Calculations on the sulfur-gallium pair (S_As–Ga_As) in zinc-blende GaAs (charge 0, spin 1/2, about C1 symmetry, nucleus: Ga with 1 Ga at 2.43 Å and 3 As at 2.46 to 2.51 Å, 2.43 Å from the atom with the most spin) with DFT-HSE06 (remark: sensitive to the k-mesh; the isotropic part lacks core polarization) yield a ⁶⁹Ga isotropic hyperfine coupling of 183 MHz and a dipolar hyperfine coupling T(⁶⁹Ga) (A∥ = A_iso + 2T) of 20.6 MHz.
With DFT-HSE06, we obtain for Ge on Y's site next to Hf on Y's site in cubic Y2O3 [Ia-3] (charge -1, spin 1/2, on the Y site with 6 O at a mean 2.28 Å and the Y site with 6 O at a mean 2.28 Å, about C1 symmetry, nucleus: O with 1 Hf at 2.05 Å and 2 Y at 2.26 to 2.27 Å, 3.18 Å from the atom with the most spin) a principal component of A(¹⁷O) with the smallest absolute value of -9.07 MHz, a ¹⁷O principal hyperfine coupling constant (middle by magnitude) of -9.17 MHz, a ¹⁷O A-tensor eigenvalue of largest magnitude of -16.8 MHz and a core correction A1c to the ¹⁷O Fermi-contact hyperfine coupling of 1.91 MHz.